Crystal	Symmetry	Case	Theory	Remark	Result
amorphous In-Ga-Zn oxide (In:Ga:Zn = 2:1:3)	-	Ga atom (bonded to 5 O; 3.26 Å from the defect) at two interstitial H from a split H2 (charge 0; as one H on metal and a hydroxyl; the metals nearest to either H are Zn at 1.7 Å, Zn at 1.8 Å, Zn at 2.2 Å, In at 2.6 Å and In at 2.8 Å)	r2SCAN	not checked against measurements; a learned potential made the glass; with the core hole its sign may differ	initial-state ΔBE(Ga 1s) vs. the Ga mean in the defect-free film 0.08 eV; Ga 1s BE shift (initial state only, same atom, defective minus pristine) 0.00 eV
cubic Sc2O3	Ia-3	N on O's site, charge -1, C1 symmetry	RPBE at r2SCAN's lattice	-	average distance between the defect N atom and 4 neighboring Sc atoms 2.067 Å
amorphous In-Ga oxide (In:Ga = 2:1)	-	In atom (bonded to 5 O; 3.98 Å from the defect) at an O vacancy (charge 0; the missing O was bonded to 2 In and 1 Ga; nearest metals Ga at 1.5 Å, In at 1.9 Å, In at 2.4 Å, In at 3.2 Å and Ga at 3.3 Å)	LAK on r2SCAN geometries	such values missed their lab check, which had only other elements; a learned potential made the glass; the sign means little, as η is near 1	¹¹⁵In quadrupolar coupling constant C_Q 300 MHz
V_O–S complex near the a-ZrO₂/a-Al₂O₃ interface	-	in the amorphous Al₂O₃, 0.1 Å away from interface 1	r2SCAN	one site in one model; a metastable level in HSE06; includes a wider rearrangement of the stack; an unsure charge correction; the same calculation in HSE06 missed its lab check	E(+4/+3) − EV, with EV of amorphous ZrO₂ 1.70 eV; E(+3/+2) − EV, with EV of amorphous ZrO₂ 0.28 eV
Pca2₁ Hf₀.₅Zr₀.₅O₂ with 3.12% Ga on cation sites and 1.56% F on anion sites	-	unstressed, disorder represented by a single Zr₁₆Hf₁₅GaO₆₃F quasirandom cell	PBEsol	-	one third of the trace of the static dielectric tensor at fixed strain 24.3; static dielectric constant along the long a axis at fixed strain 21.5; static dielectric constant along b at fixed strain 26.4; εcc(0) at fixed strain, c being the polar axis 25.1
ZrAl₃ by thermal atomic layer deposition, ZrF₄, Al(CH₃)₃ (AB sequence), on Al-terminated D0_23-ZrAl₃(110)	-	doses: 10 Pa for 2 s then 100 Pa for 10 s, with 5 s purges	a mean-field microkinetic model on rev-vdW-DF2 (worse than guessing on published processes)	this model missed its lab check; saturation is unsure, as dense layers rebuild the surface; no growth of ZrAl3, with solid ZrC favoured; that may be false, as this functional puts deposition too far uphill; not yet steady; growth may be false, as a reactant would probably just condense	net Al deposition per ALD cycle at 200 °C 0.00 atoms/nm²; net Zr deposition per ALD cycle at 200 °C 0.00 atoms/nm²
Si dangling bond (backed by two O and one Si) with Al in place of the Si near the interface of SiO2 on Si(001) (model 2)	-	in the amorphous SiO₂, 0.9 Å away from interface 1	r2SCAN	one site in one model; the defect moves or rebonds away from this site; not checked against measurements	passivation reaction energy (negative if exothermic) exchanging atoms with fcc Al and Si (Fermi level at mid-gap of Si) -1.45 eV
bare AlN(10-10)	-	ordered monolayer of the carboxylic acid C7H5F9O2 (R-COOH → RCOO* + H*, R = 1H,1H,2H,2H-perfluorohexyl, H* on a surface anion)	r2SCAN+rVV10 on rev-vdW-DF2 geometries	not checked against measurements; a small difference, which magnifies errors	differential reaction energy per molecule from 2.16 to 2.59 molecules/nm² (negative = favorable) -4.8 eV; differential reaction energy per molecule from 2.59 to 3.24 molecules/nm² (negative = favorable) -5.7 eV
polar o-Hf₀.₅Zr₀.₅O₂ with 6.25% of the cations replaced by Ag and 4.69% of the O sites left vacant as compensation	-	0 GPa, one Hf₁₅Zr₁₅Ag₂O₆₁ quasirandom supercell, spatially uniform +P to −P switching, cross-plane oxygen motion through Pbcm	PBEsol	not checked against measurements	transition-state energy for polarization switching, relative to the initial polar state 166.9 meV per formula unit; energy offset of the reversed-polarization state from the starting state, without dopant migration 18.3 meV per formula unit; half the switched polarization along c 65.3 μC/cm2
cubic yttrium(III) oxide	Ia-3	Ge_Y-Al_Y associate, charge 0, spin 1/2, on the Y site with 6 O at a mean 2.28 Å and the Y site with 6 O at a mean 2.28 Å, about C1 symmetry, nucleus: Ge with 3 O at 1.82 to 1.89 Å, part of the defect and with the most spin	DD-PBE0 on HSE06 geometries	this charge is never the stable one	⁷³Ge NQCC (eQV_zz/h) 20.6 MHz; net spin within the atom's Voronoi cell 0.500 electrons
low-density non-crystalline InGaZnO₄ (mass density 5.24 g/cm³)	-	O vacancy holding one H (charge 0; as H on metal; the missing O was bonded to 2 In, 1 Ga and 1 Zn; nearest metals Zn at 1.7 Å, Ga at 1.9 Å, In at 2.3 Å, In at 2.6 Å and In at 3.9 Å)	LAK on r2SCAN geometries	not checked against measurements; a learned potential made the glass; this form is never the stable one in HSE06	overall ESR hyperfine broadening from In, Ga and H nuclei (standard deviation σ) 80.9 mT; overall ESR hyperfine broadening from In, Ga and H nuclei (standard deviation σ, single dominant nucleus excluded) 46.6 mT; spin delocalization (participation ratio, fraction of the ~170-atom cell) 0.046
SiCl₃ adsorbed on Ni-terminated δ-Ni₂Si(100) (axes b < a < c) precovered with 15.3 Si per nm²	-	in-plane cell area 1.05 nm²	r2SCAN+rVV10//rev-vdW-DF2	the same calculation in rev-vdW-DF2 missed its lab check on clean surfaces	ΔE_form with HCl, SiH₄ and H₂ gases as the energy reference -3.28 eV; change in adsorbate binding energy from the clean surface (positive = weakened, negative = strengthened) 0.95 eV